DFT results

* triclinic C17H15NO3 in P-1: r²SCAN+rVV10 average Bader volume of C 9.7 Å³, average Bader volume of H 6.6 Å³, average Bader volume of O 15.9 Å³, average Bader volume of N 13.4 Å³
* NiNpCl6 in P-31m: r²SCAN+U+rVV10 electric field gradient V_zz at Ni -0.22 ×10²¹ V/m², Ni-site field-gradient asymmetry parameter 0.06, unsigned quadrupole coupling constant (QCC) of Ni 0.864 MHz, highest Ni NQR frequency 0.432 MHz, electric field gradient V_zz at Cl -8.50 ×10²¹ V/m², Cl-site field-gradient asymmetry parameter 0.73
* monoclinic Gd3MnI3 in P21/m: r²SCAN+rVV10 largest sphere-integrated spin magnetic moment 7.43 μB
* triclinic LiBeBO3 in P-1: r2SCAN electric field gradient V_zz at Li -0.09 ×10²¹ V/m², Li-site field-gradient asymmetry parameter 0.43, unsigned quadrupole coupling constant (QCC) of Li 0.087 MHz, highest Li NQR frequency 0.045 MHz, electric field gradient V_zz at Be 0.34 ×10²¹ V/m², Be-site field-gradient asymmetry parameter 0.84
* monoclinic CoNiPd3 in P21/m: r2SCAN Co 3d electron count per atom (filled states) 7.6, occupied Co 3d band center relative to the Fermi level -2.83 eV, Ni 3d electron count per atom (filled states) 8.7, occupied Ni 3d band center relative to the Fermi level -2.09 eV, Pd 4d electron count per atom (filled states) 9.3, occupied Pd 4d band center relative to the Fermi level -3.01 eV
* tetragonal C24H20BCs in I-42m: r²SCAN+rVV10 shifted to the HSE06 gap real part of the refractive index at 589 nm with the electric field perpendicular to c 1.82, refractive index n in the crystallographic c direction at λ = 589 nm 1.73
* orthorhombic CaCo2Si3 in Cmcm: r2SCAN interband part of Im ε(ω) at a photon energy of 3 eV 12, interband part of Im ε(ω) at a photon energy of 5 eV 9.3
* Y2MgAu4Zn3 in P-4m2: r2SCAN electric field gradient V_zz at Y 4.52 ×10²¹ V/m², Y-site field-gradient asymmetry parameter 0.23, electric field gradient V_zz at Mg -1.00 ×10²¹ V/m², Mg-site field-gradient asymmetry parameter 0.00, unsigned quadrupole coupling constant (QCC) of Mg 4.80 MHz, highest Mg NQR frequency 1.44 MHz